Simulation summary

InS3Sb2Se3 [Cm, no. 8] by r2SCAN+rVV10 => formation energy -0.31 eV/atom